{"formula": "SnSi3", "sg": "Pmmn", "case": "(100) surface, 8.1 Å film, hydrogen-capped", "xc": "LDA", "theoretical smallest direct gap [eV]": 1.280}